compound	symmetry	system	method	remark	result
SrCo$_{4}$Ge$_{6}$	-	(001) slab, around 8 Å in thickness, indices relative to the ordered structure's axes, outermost Ge exchanged for Sn	PBEsol	-	average nearest-neighbour interatomic distance 2.417 angstrom; thickness between the outermost atoms 8.562 angstrom; substituent–host NN distance in the slab 2.623 angstrom
tetragonal MnNi$_{2}$Al$_{3}$	P4/mmm	(110)-oriented surface, 4.0 Å thin film	PBEsol	-	average nearest-neighbour interatomic distance 2.454 angstrom; film thickness (nucleus to nucleus) 2.285 angstrom; minimum interatomic distance 2.423 angstrom
hexagonal Zr$_{3}$O	P6$_{3}$22	(11$\bar{2}$0)-oriented surface, 8.4 Å thin film	r2SCAN	-	average nearest-neighbour interatomic distance 2.239 angstrom; film thickness (nucleus to nucleus) 7.082 angstrom; minimum interatomic distance 2.164 angstrom
hexagonal Mn$_{5}$Si	P$\bar{6}$2m	(10$\bar{1}$0)-oriented surface, 3.7 Å thin film	PBEsol	doubtful	average nearest-neighbour interatomic distance 2.453 angstrom; film thickness (nucleus to nucleus) 2.613 angstrom; minimum interatomic distance 2.436 angstrom
rhombohedral Ba$_{2}$PI	R$\bar{3}$m	(11$\bar{2}$0)-oriented surface, 9.4 Å thin film	HSE06	-	average nearest-neighbour interatomic distance 3.164 angstrom; film thickness (nucleus to nucleus) 7.048 angstrom; minimum interatomic distance 3.014 angstrom
YAlSi	P-62m	(10-10) surface, 6.0 Å film	r2SCAN	-	average nearest-neighbour interatomic distance 2.686 angstrom; film thickness (nucleus to nucleus) 4.886 angstrom; minimum interatomic distance 2.534 angstrom
Y6RuRh5	Cmmm	(010) surface, 21.5 Å film	r2SCAN	-	average nearest-neighbour interatomic distance 2.906 angstrom; film thickness (nucleus to nucleus) 19.37 angstrom; minimum interatomic distance 2.774 angstrom
hexagonal Hf$_{2}$Si	P$\bar{6}$2m	(10$\bar{1}$0)-oriented surface, 6.3 Å thin film	r2SCAN	-	average nearest-neighbour interatomic distance 2.714 angstrom; film thickness (nucleus to nucleus) 4.699 angstrom; minimum interatomic distance 2.653 angstrom
NaPrS2	R-3m	(11-20) surface, 8.1 Å film	PBEsol	-	average nearest-neighbour interatomic distance 2.713 angstrom; film thickness (nucleus to nucleus) 6.047 angstrom; minimum interatomic distance 2.672 angstrom
tetragonal Hf$_{2}$Ge	I4/mcm	(100)-oriented surface, 6.5 Å thin film	r2SCAN	-	average nearest-neighbour interatomic distance 2.723 angstrom; film thickness (nucleus to nucleus) 4.932 angstrom; minimum interatomic distance 2.647 angstrom
cubic AuAg$_{3}$In$_{8}$	Pm$\bar{3}$m	(111)-oriented surface, 7.6 Å thin film	r2SCAN	-	average nearest-neighbour interatomic distance 2.825 angstrom; film thickness (nucleus to nucleus) 5.731 angstrom; minimum interatomic distance 2.800 angstrom
rhombohedral YScCSe	R3m	(11$\bar{2}$0)-oriented surface, 5.4 Å thin film	HSE06	-	average nearest-neighbour interatomic distance 2.331 angstrom; film thickness (nucleus to nucleus) 4.498 angstrom; minimum interatomic distance 2.182 angstrom